Calculated properties

Compound & System & Theory & Remark & Result \\
\hline
an antiparallel bilayer of SnS2 sliding from AbC AcB to AbC BaC stacking & sites lettered from the bottom, anions in capitals & rev-vdW-DF2 & not checked against measurements; sensitive to the choice of valence shells & interlayer binding energy 16.98 meV Å⁻²; interlayer sliding barrier 19.23 meV per unit cell; energy barrier per unit area for interlayer sliding 1.644 meV Å⁻²; critical shear stress for interlayer sliding 395 MPa \\
ZrSe2(1L)/In2S3(1L) stack (polar In2S3, α-In2Se3 prototype) & 1×1 on 1×1 cells, the polar layer strained to fit, the polar layer's dipole away from ZrSe2, which lies on its sixfold side & optB86b-vdW & not checked against measurements; rough, as the gap is nearly or fully closed & interlayer binding energy 22.01 meV Å⁻²; van der Waals gap (distance between facing atomic planes) 2.930 Å \\